HSE06 predicts that a vacancy of Al next to interstitial H in θ-Al2O3 in C2/m (charge 0, spin 1, on the Al site with 4 O at a mean 1.77 Å, about C1 symmetry, nucleus: Al with 4 O at 1.75 to 1.80 Å, 3.4 Å from the atom with the most spin) has a quadrupole coupling eQVzz/h of ²⁷Al of -8.04 MHz, a field-gradient asymmetry η of 0.31, a net spin on the atom (in its Voronoi cell) of -0.003 electrons, a net s spin on the atom (in its PAW sphere) of -0.002 electrons, a net p spin on the atom (in its PAW sphere) of -0.003 electrons and a net d spin on the atom (in its PAW sphere) of 0.001 electrons.
PBEsol on HSE06 geometries predicts that the (Al$_{C}$–N$_{C}$) defect complex in cubic C (carbon) in #227 (charge -1, spin 1/2, about Cs symmetry, nucleus: Al with 1 N at 1.71 Å and 3 C at 1.78 to 1.80 Å, part of the defect, 2.64 Å from the atom with the most spin) has a quadrupole coupling eQVzz/h of ²⁷Al of 8.87 MHz and a net spin on the atom (in its Voronoi cell) of 0.004 electrons.
r2SCAN on HSE06 geometries predicts that the (Be$_{Al}$–Mg$_{Al}$) defect complex in wurtzite aluminum nitride (charge 0, spin 1, about C1 symmetry, nucleus: Al with 4 N at 1.87 to 1.92 Å, 3.79 Å from the atom with the most spin) has a quadrupole coupling eQVzz/h of ²⁷Al of 4.85 MHz and a net spin on the atom (in its Voronoi cell) of -0.001 electrons.
HSE06 predicts that Al on B's site next to B on N's site in h-BN in P63/mmc (at the measured lattice, charge +1, spin 1/2, about Cs symmetry, nucleus: Al with 3 N at 1.77 to 1.99 Å, part of the defect, 2.19 Å from the atom with the most spin) (remark: the sign means little, as η is near 1) has a quadrupole coupling eQVzz/h of ²⁷Al of 15.8 MHz and a field-gradient asymmetry η of 0.90.